formula; symmetry; theory; remark; mixing enthalpy with respect to Pm-3m Ba3AlO and Pm-3m Sr3AlO [meV/atom]
BaSr2AlO; P4/mmm; r2SCAN-L; doubtful: it includes the strain energy of another functional's geometry; 14.99